Computed values

We ran PBE+U on CrK3O3 [I-43m, no. 217] and found that its lattice constant a is 10.80 Å.